First-principles data

HfO2 (hafnium dioxide) [Pca2_1], (Y_Hf + Ti_Hf) complex, q = 0, S = 1/2, approximately C1 symmetry by DD-PBE0 on HSE06 geometries (remark: a lower, rearranged state exists; the electron may be partly the host's own) => total spin population on the Hf atoms -0.02 electrons, total spin population on the O atoms 1.05 electrons, total spin population on the Ti atoms -0.04 electrons, total spin population on the Y atoms 0.00 electrons